Calculations on Sc5InN6 (space group C2/m) with LDA yield a calculated minimum direct band gap of 0.886 eV.
With LDA, we obtain for ZrCl4 (space group P2/c) (+2.4% uniaxial strain along [100]) a strain energy of 0.785 meV atom⁻¹ and a uniaxial stress (tension positive) of 0.401 GPa.
With revTPSS, we obtain for AuAg2CuIn (space group R3m) (remark: doubtful) a density of states N(E) averaged over approximately E_F ± 0.2 eV of 0.269 states/eV per atom.
Calculations on FeCoNi (space group I4mm) with PET-OMat-S (machine-learned potential) yield a cell volume per atom of 11.3 A^3/atom.
Calculations on TiSi2O6 (space group C2) with CHGNet 0.3.0 (machine-learned potential) yield a cell volume per atom of 16.0 A^3/atom.
With PBEsol, we obtain for TiCrO4 (space group Pmn21) a cell volume per atom of 10.7 A^3/atom.
With PBEsol, we obtain for a sheet of ZrSSe a mean 2D Young's modulus of 69.86 N/m.
Calculations on InBAlAs3 (space group Imm2) with PBEsol yield a volumetric mass density of 4.951 g/cc, a mean distance to the closest neighbouring atom of 2.336 Å, a lattice parameter a of 3.823 Å, a cell length b of 3.848 Å, a unit cell dimension c of 17.21 Å and an average distance from the B site to its 4 nearest neighbors of 2.214 Å.
With r2SCAN, we obtain for TaNSe (space group P21/c) a cell volume per atom of 14.6 A^3/atom.
Calculations on rhombohedral perovskite CsGeCl3 (+0.75% uniaxial strain along [1-100]) with HSE06@PBE yield a calculated minimum direct band gap of 2.804 eV.
Calculations on NbMo3N4 (space group C2/m) (-1% biaxial strain in the (010) plane) with PET-MAD-S 1.6 (machine-learned potential) yield a strain energy of 3.366 meV atom⁻¹ and a mean in-plane stress σ_∥ (positive = tensile) of -5.305 GPa.
Calculations on PbCdSSe (space group P4/mmm) with PBEsol yield a lattice parameter a of 4.052 Å, a unit cell dimension c of 5.830 Å, a volumetric mass density of 7.471 g/cc and a mean distance to the closest neighbouring atom of 2.865 Å.
With PBEsol, we obtain for V4Zn5 (space group I4/mmm) a density of states N(E) averaged over approximately E_F ± 0.2 eV of 0.678 states/eV per atom.
With HSE06@PBE, we obtain for InGaO3 (space group R3c) (+4.5% uniaxial strain along [0001], other dimensions held) a calculated minimum direct band gap of 2.978 eV. Experimentally, unstrained InGaO3 (β-Ga2O3 type, C2/m) has a band gap of 3.3 eV (approximate).
With HSE06+D3(BJ), we obtain for La2MoN2O2 (space group P-6m2) (at 10 GPa) a magnetization M of 0.22 Bohr magnetons per atom.
With PBEsol, we obtain for HgCr2S4 (space group Fd-3m) (+1% uniaxial strain along [001]) a cell volume per atom of 18.8 A^3/atom.
Calculations on a two-dimensional structure of Bi2In2SeTe5 with PBE (remark: doubtful) yield an EA of 4.53 eV.
Calculations on ordered Ge0.5Si2.5N4 (space group Pm) with SevenNet-0 (machine-learned potential) yield a cell volume per atom of 10.9 A^3/atom.
Calculations on a two-dimensional structure of InGaSSe (+2.4% uniaxial strain in its plane, at right angles to a shortest lattice vector) with MACE-MPA-0 (machine-learned potential) yield a strain energy of 2.998 meV atom⁻¹ and a σ_2D (uniaxial, tensile positive) of 1.212 N/m.
Calculations on chalcopyrite ZnSnP2 (+1.5% uniaxial strain along [001]) with PBEsol yield a strain energy of 1.128 meV atom⁻¹ and a uniaxial stress (tension positive) of 1.137 GPa.
Calculations on WMo2Pt6 (space group C2/m) (-2.4% uniaxial strain along [001]) with EAM (force field) yield a strain energy of 4.270 meV atom⁻¹ and a uniaxial stress (tension positive) of -3.880 GPa.
With r2SCAN, we obtain for akimotoite (MgSiO3) (+1.5% biaxial strain in the (0001) plane) a lattice parameter a of 4.801 Å, a unit cell dimension c of 13.45 Å, a volumetric mass density of 3.725 g/cc, a mean distance to the closest neighbouring atom of 1.826 Å, a shortest center-to-vertex distance in the Mg coordination polyhedron of 2.009 Å and a maximum first-shell bond length around magnesium of 2.178 Å. When unstrained MgSiO3 (ilmenite type, R-3) is measured, a = 4.728, c = 13.559 Å. When unstrained MgSiO3 (ilmenite, R-3) is measured, the density is 3.8 g/cm³ (298 K).
Calculations on Mo3ReS5Se3 (space group Pm) (-0.75% biaxial strain in the (001) plane) with PBE+D3(BJ) yield a cell volume per atom of 17.6 A^3/atom.
Calculations on YSc2Al2N5 (space group R3m) (R3m order with 30% unlike pairs) with PBEsol yield a cell volume per atom of 10.6 A^3/atom.